Computed values

DFT-PBEsol gives NiSi4Ti3 in Pm (uniaxial [001] strain of -1.5%) a density of states N(E) averaged over approximately EF ± 0.2 eV of 0.515 states/eV per atom.

DFT (LDA) gives CNTaV in R3m a density of states N(E) averaged over approximately EF ± 0.2 eV of 0.422 states/eV per atom and a ⟨vF⟩ of 4.681 10⁵ m/s.

DFT-r2SCAN gives ZrSiC2 in P63mc (-1.5% uniaxial strain along [0001]) a hole effective mass (harmonic mean over directions) of 0.768 m_e, a strain energy per atom of 2.996 meV atom⁻¹ and an applied uniaxial stress (σ > 0 for tension) of -4.798 GPa.

AM05 predicts that BiCl6Cs2Tl in Fm-3m has a mean atomic volume of 37.7 Å3/atom.